DFT results

Calculations on BiAlBa$_{2}$O$_{6}$ [Fm$\bar{3}$m] with r²SCAN yield a Hill-averaged shear modulus G$_{H}$ of 93.63 GPa, a VRH Young's modulus of 231.6 GPa, a polycrystalline Poisson's ratio ν (Hill average) of 0.237, a longitudinal wave speed c$_{L}$ in a polycrystal of 6.014 km/s and a v$_{t}$ (polycrystal) of 3.532 km/s.
With SevenNet-0 (machine-learned potential), we obtain for BiK$_{2}$F$_{6}$ [P$\bar{3}$m1] a Hill-averaged shear modulus G$_{H}$ of 9.37 GPa, a VRH Young's modulus of 24.34 GPa, a stiffness matrix element C11 of 37.85 GPa, a stiffness matrix element C12 of 12.81 GPa, a stiffness matrix element C13 of 13.20 GPa and a stiffness matrix element C33 of 28.84 GPa.
Calculations on SnZrBa$_{2}$O$_{6}$ [Fm$\bar{3}$m] with r²SCAN yield a Hill-averaged shear modulus G$_{H}$ of 99.66 GPa, a VRH Young's modulus of 248.2 GPa, a stiffness matrix element C11 of 303.2 GPa, a stiffness matrix element C12 of 92.21 GPa and a stiffness matrix element C44 of 95.97 GPa.
With MACE-MPA-0 (machine-learned potential), we obtain for FeMnNb [Imma] a Hill-averaged shear modulus G$_{H}$ of 49.68 GPa, a VRH Young's modulus of 136.0 GPa, a polycrystalline Poisson's ratio ν (Hill average) of 0.369, a longitudinal wave speed c$_{L}$ in a polycrystal of 5.261 km/s, a v$_{t}$ (polycrystal) of 2.399 km/s and a Debye temperature Θ$_{D}$ from the average sound velocity of 341.9 K.